Simulation summary

With r²SCAN+D4, we obtain for SbSeCl (P321) a V/N of 30.5 Å3/atom.